Simulation summary

PET-OMat-S (machine-learned potential) predicts that In5GaNAs5 (space group Cm) (+1.5% axial strain along [001] at fixed cross-section) has an energy relative to the unstrained cell of 1.529 meV/atom and a uniaxial stress, positive in tension of 1.234 GPa.